First-principles data

[PBEsol] Ga2AlP2As (space group P3m1), Si substituting for P (next to 3 Al and 1 Ga), 1 in 8 (remark: doubtful: it includes the strain energy of another functional's geometry): substitutional energy = 2.2 eV
[HSE06] Mg₆SiSn₂ (space group Immm, #71) (remark: doubtful: the step to a band edge, which was taken from another method's bands, may not hold here): theoretical VBM–CBM gap = 0.4 eV